Calculated properties

second intermediate in the aqueous cleavage of the Si-O bond of SiF3-OSiH3 (a cluster model of SiO2) by H3PO4 with H3O⁺, 3 further explicit waters, etchant at 1 mol/L, its parts already together, associative path; at this point: adduct | B3LYP-D4/C-PCM | Si–O distance to the leaving group: 1.835 Å